Simulation summary

IrRh4Al5 (space group #83), Sn atom occupying an Al lattice site (next to 8 Rh), 1 in 15 by PBE (remark: doubtful) => DOS within ~0.4 eV of E_F 0.349 states/eV per atom
Ta2MoSiN2 (space group #38) by PBE => DOS within ~0.4 eV of E_F 0.367 states/eV per atom